DFT results

At the r²SCAN+rVV10 level, one C atom on free-standing monolayer 1H-WS2 with one S vacancy in the upper face (where it lands from below) (remark: bonds of the sheet break open) shows a height above the sheet's mid-plane of -1.38 Å, a net Bader charge of carbon of -0.54 e, a magnetic moment in the PAW sphere of C of 0.00 μB, a d<sub>min</sub>(guest C–sheet S) of 1.79 Å, a d<sub>min</sub>(guest C–sheet W) of 2.00 Å and a maximum displacement of the membrane atoms of 0.72 Å.
At the rev-vdW-DF2 level, lone ruthenium atom on a free-standing one-layer 1H-NbS<sub>2</sub> membrane with one missing S atom in the top face (transition state for permeation through the layer) shows an out-of-plane position relative to the sheet center plane of 0.69 Å, a net Bader charge of Ru of 0.24 e, a Hirshfeld magnetic moment of Ru of 0.58 Bohr magnetons, a total magnetisation of 0.87 Bohr magnetons, a nearest-neighbour Ru–S distance of 2.34 Å and a nearest-neighbour Ru–Nb distance of 2.62 Å.